{"formula": "Cl/Si(001)-(2×1)", "case": "reaction GeH4(g) + Cl* → H* + GeH3Cl(g) (exchange with a surface group; the two bonds swap partners) at a surface Si atom, surface cell area 2.36 nm²", "xc": "transition-state theory on r2SCAN+rVV10", "remark": "not checked against measurements", "lg(r/s⁻¹) per free surface site, gas → TS, 1 Torr, 400 °C": -8.8, "lg(r/s⁻¹) per free surface site, gas → TS, 1 Torr, 600 °C": -6.0, "lg(r/s⁻¹) per free surface site, gas → TS, 1 Torr, 800 °C": -4.2, "lg(r/s⁻¹) per free surface site, gas → TS, 1 Torr, 1000 °C": -3.0}